- Zr3MnPd12 (No. 123): DFT (r2SCAN) E_form -0.74 eV/atom
- AgZn2InTe4 (I-42m): HSE06+D3 E_form -0.41 eV/atom
- Co2Sb3As3 (R-3): r²SCAN+rVV10 E_form -0.21 eV/atom
- Cu3NbO4 (No. 121): DFT (r2SCAN) E_form -1.36 eV/atom
- Li2HfN2 (No. 164): r²SCAN+D4 E_form -1.40 eV/atom
- ordered Mg0.5Cd0.5S (No. 115): DFT (r2SCAN) E_form -1.23 eV/atom
- Ba2C3 (No. 12): r²SCAN+rVV10 E_form -0.15 eV/atom
- BeGa23Nb5PO48 (No. 8): DFT (r2SCAN) E_form -2.22 eV/atom
- MnAg5Sb2 (No. 25): DFT (r2SCAN) E_form 0.05 eV/atom
- KLiMgTe2 (No. 119): optB86b-vdW E_form -1.06 eV/atom
- Ta49Si15 (No. 1): DFT (r2SCAN) E_form -0.41 eV/atom
- Nd3YSe6 (No. 146): DFT (r2SCAN) E_form -2.15 eV/atom
- RbCuU2V2O12 (No. 14): DFT (r2SCAN) E_form -2.70 eV/atom
- Li4FeCoN2 (P-3m1): DFT (r2SCAN) E_form -0.38 eV/atom
- Sr8Zr6TaMoO24 (P-1): DFT (r2SCAN) E_form -3.44 eV/atom
- MoB2S4 (No. 146): r²SCAN+rVV10 E_form -0.67 eV/atom
- Mg5TeSe3S (No. 166): DFT (r2SCAN) E_form -1.38 eV/atom
- Na2CaPd2 (No. 139): DFT (r2SCAN) E_form -0.27 eV/atom
- Ti2CBi (No. 194): r²SCAN+rVV10 E_form -0.64 eV/atom
- Rb2UO4 (No. 139): r²SCAN+rVV10 E_form -2.87 eV/atom; vs experiment: formation enthalpy -452 kcal/mol (298 K, solution-reaction calorimetry)
- Fe3Al2Si3 (No. 2): DFT (r2SCAN) E_form -0.29 eV/atom
- LiSb(PO4)2 (No. 12): DFT (r2SCAN) E_form -2.13 eV/atom
- Ca2PbSnTe4 (R-3m): r²SCAN+rVV10 E_form -1.12 eV/atom
- Ca36N11HTe18 (No. 5): DFT (r2SCAN) E_form -1.51 eV/atom